DFT results

When Ag3TlGa2Se6 [I-4] is calculated with PET-OMAD-S (machine-learned potential), the ΔHf is -0.32 eV atom⁻¹.

We ran PBEsol on BeHg2Se2Te [P3m1] and found that its ΔHf is -0.26 eV atom⁻¹.

When AgAlSnS4 [C2] is calculated with PBEsol, the ΔHf is -0.54 eV atom⁻¹.

We ran r2SCAN on NaIn2Cl3 [Immm] and found that its ΔHf is -1.30 eV atom⁻¹.

We ran HSE06 on Ta2Mo3 [I4/mmm] and found that its ΔHf is -0.21 eV atom⁻¹.

When LuAlH4F2 [I4/mmm] is calculated with SevenNet-l3i5 (machine-learned potential), the ΔHf is -1.39 eV atom⁻¹.

When PbBe3S3Se [Pmm2] is calculated with LDA, the ΔHf is -0.77 eV atom⁻¹.

When In4Se3S2 [C2/m] is calculated with LDA (remark: doubtful: it includes the strain energy of another functional's geometry), the ΔHf is -0.52 eV atom⁻¹.

When NiAgAl2 [Fm-3m] is calculated with PBEsol, the ΔHf is -0.29 eV atom⁻¹.

We ran RPA@r²SCAN on CaPdAs [P-6m2] and found that its ΔHf is -0.97 eV atom⁻¹.

When ZnIn2 [Fm-3m] is calculated with RPA@r²SCAN, the ΔHf is 0.05 eV atom⁻¹.

We ran r2SCAN on PbGe5 [P21/m] and found that its ΔHf is 0.12 eV atom⁻¹.

When ordered CsSrP0.5As0.5 [P4mm] is calculated with HSE06, the ΔHf is -0.85 eV atom⁻¹.

When In3Ga4PAs6 [Cm] is calculated with PBEsol, the ΔHf is -0.25 eV atom⁻¹.

When BaAu2F12 [P-4m2] is calculated with PBEsol+D3(BJ) (remark: doubtful: it includes the strain energy of another functional's geometry), the ΔHf is -1.41 eV atom⁻¹.

When Pd3Ni3Ag2AuGa6 [R3] is calculated with r2SCAN, the ΔHf is -0.28 eV atom⁻¹.

We ran AM05 on ordered In0.8Al0.2P0.4Sb0.6 [Imm2] (remark: doubtful: it includes the strain energy of another functional's geometry) and found that its ΔHf is -0.11 eV atom⁻¹.

When LuRu2GaC [Cmcm] is calculated with HSE06, the ΔHf is -0.48 eV atom⁻¹.

When Hf2VGe2 [P4/mbm] is calculated with SG4, the ΔHf is -0.71 eV atom⁻¹.

We ran MACE-MPA-0 (machine-learned potential) on CrRu2MoN4 [P3m1] and found that its ΔHf is 0.07 eV atom⁻¹.

When Co3Ru2Si5 [C2/m] is calculated with r2SCAN, the ΔHf is -0.39 eV atom⁻¹.

We ran r2SCAN on Zr2InTe4 [P2/m] and found that its ΔHf is -0.89 eV atom⁻¹.

When Ti2Ru3IrCo2 [Pmm2] is calculated with SevenNet-0 (machine-learned potential) (remark: doubtful: it relaxed to a cell whose proportions differ from the given one's by over 8%), the ΔHf is -0.31 eV atom⁻¹.

We ran r2SCAN on Na2CdMnCl6 [R3] (remark: doubtful: it includes the strain energy of another functional's geometry) and found that its ΔHf is -1.71 eV atom⁻¹.